compound & symmetry & system & functional & remark & result \\
\hline
L12 Pt$_{3}$Ti & - & +0.5% uniaxial strain along [001] & LDA & doubtful & average DOS within approximately ±0.2 eV of the Fermi level 0.485 states/eV per atom \\
Ru2Ni3Ag3 & Pmm2 & - & HSE12 & - & average DOS within approximately ±0.2 eV of the Fermi level 0.146 states/eV per atom; spin polarization P close to the Fermi level 34.55 %; largest atomic spin magnetic moment 2.103 μ_B \\
AlBaGe & P$\bar{6}$m2, no. 187 & - & WC & - & average DOS within approximately ±0.2 eV of the Fermi level 0.551 states/eV per atom; Fermi velocity averaged over the Fermi surface 4.501 10⁵ m/s \\
TiTa$_{2}$SiC$_{4}$ & P3m1, no. 156 & +2% biaxial strain in the (10-10) plane & N12 & - & average DOS within approximately ±0.2 eV of the Fermi level 0.499 states/eV per atom; strain energy E$_{s}$ 9.090 meV atom⁻¹; average in-plane stress (tensile positive) 5.952 GPa \\